* La1 Nb1 Si1 in P4/nmm: DFT-r2SCAN density 6.14 g/cm³, energy above competing phases 24 meV/atom, cohesive energy 5.61 eV/atom, states at Fermi level 0.55 per eV per atom
* Bi3 Te10 Tl5 Tm2 in C2/m: DFT-HSE06 (remark: 4f levels left out) calculated band gap 1.24 eV
* ceria (CeO2) in Fm-3m: DFT-HSE06 calculated band gap 3.52 eV [measured: band gap 3.2 eV (approximate value)]
* Co2 Ge3 S8 in I4̄: DFT-r2SCAN volume 21.2 Å³ per atom
* Ni4O5 in C2/m: DFT-r2SCAN density 6.06 g/cm³, cohesive energy 4.72 eV/atom, states at Fermi level 0.30 per eV per atom
* Co9H in Immm: DFT-r2SCAN largest atomic moment 1.98 μB, magnetisation 1.92 T, size of the spin polarisation at Fermi level 66 %, lead of parallel spins over the best other order 232 meV per magnetic atom
* Cs2AgBiI6 in P-3m1: an optimally tuned hybrid (PBE-based, with a spin-orbit correction) calculated excess of the least direct gap over the band gap, by the optimally tuned hybrid 0.00 eV
* Re1 Si1 Ti1 in P6̄2m: DFT-r2SCAN shear modulus 143 GPa, Young's modulus 357 GPa